DFT results

| crystal | space group | system | functional | remark | result | observed |
|---|---|---|---|---|---|---|
| zircon-type LuVO4 | I41/amd | -1.5% biaxial strain in the (001) plane | HSE06 hybrid DFT | - | lattice constant a 6.947 Å; lattice constant c 6.282 Å; density 6.351 g/cm³; mean distance to the nearest neighbour 1.783 Å; shortest distance from O to its first shell of neighbours 1.694 Å; longest distance from O to its first shell of neighbours 1.694 Å | unstrained LuVO4 (ZrSiO4 type, I41/amd): a = 7, c = 6.21 Å; unstrained LuVO4 (zircon type, I41/amd): density = 6.23 g/cm³ |
| Ga3AlPSb3 | R3m | +1% biaxial strain in the (0001) plane | r2SCAN meta-GGA | - | lattice constant a 4.278 Å; lattice constant c 41.21 Å; density 4.822 g/cm³; mean distance to the nearest neighbour 2.557 Å; shortest distance from Al to its first shell of neighbours 2.364 Å; longest distance from Al to its first shell of neighbours 2.643 Å | - |
| C8H4N2Se2 | #14 | at 1.5 GPa | HSE06+D3 | - | lattice constant a 3.910 Å; lattice constant c 7.014 Å; density 2.567 g/cm³; mean distance to the nearest neighbour 1.279 Å; shortest distance from N to its first shell of neighbours 1.282 Å; longest distance from N to its first shell of neighbours 1.381 Å | - |
| Ba2IrAu | R3m | -1.2% biaxial strain in the (0001) plane | r2SCAN meta-GGA | - | lattice constant a 4.541 Å; lattice constant c 25.59 Å; density 7.236 g/cm³; mean distance to the nearest neighbour 2.981 Å; shortest distance from Au to its first shell of neighbours 2.622 Å; longest distance from Au to its first shell of neighbours 2.622 Å | - |
| alpha-cristobalite GeO2 | P41212 | - | HSE06 hybrid DFT | - | lattice constant a 5.094 Å; lattice constant c 7.221 Å; density 3.708 g/cm³; mean distance to the nearest neighbour 1.736 Å | a = 4.99, c = 7.06 Å (α-cristobalite type); GeO2 (rutile structure, P42/mnm): density = 6.279 g/cm³ (298 K) |
| Al4FeCr3 | #123 | - | r2SCAN meta-GGA | not the ground state | lattice constant a 3.037 Å; lattice constant c 11.74 Å; density 4.903 g/cm³; mean distance to the nearest neighbour 2.591 Å | - |
| Sc4SeTe2 | #166 | ε_biax = +0.5% in the (11-20) plane | DFT (PBEsol) | - | lattice constant a 3.833 Å; lattice constant c 39.21 Å; density 5.155 g/cm³; mean distance to the nearest neighbour 2.813 Å; shortest distance from Se to its first shell of neighbours 2.681 Å; longest distance from Se to its first shell of neighbours 2.689 Å | - |
| Ir2AgRu4 | Imm2 | at 4 GPa | r2SCAN meta-GGA | - | lattice constant a 2.701 Å; lattice constant b 3.799 Å; lattice constant c 19.19 Å; density 15.12 g/cm³; mean distance to the nearest neighbour 2.647 Å; shortest distance from Ag to its first shell of neighbours 2.701 Å | - |